First-principles data

[LAK on r2SCAN geometries] a-InGaZnO4 cooled at a rate of 270 × 10¹² K/s, O atom (bonded to 3 In and 1 Ga at 1.82 to 2.56 Å), defect-free quenched configuration #3 (remark: such values missed their lab check; a learned potential made the glass): nuclear quadrupole coupling constant C_Q of ¹⁷O = -4.38 MHz